{"compound": "Si2C (disilicon carbide)", "space_group": "P2/m", "method": "AM05", "electronic density of states near the Fermi level (within about 0.4 eV) [states/eV per atom]": 0.121}
{"compound": "PtTa2Se6", "space_group": "C2/m", "method": "HSE06+D3(BJ)", "calculated energy band gap [eV]": 0.00}
{"compound": "Sc3Rh4Zn", "space_group": "R-3m", "system": "(10-10) surface, 5.1 Å film", "method": "r2SCAN meta-GGA", "electronic density of states near the Fermi level (within about 0.2 eV) [states/eV per atom]": 0.553}
{"compound": "Ru3Ga2Al", "space_group": "Cmmm", "system": "(100) surface, 6.3 Å film", "method": "r2SCAN meta-GGA", "E_surf [J/m2]": 2.06}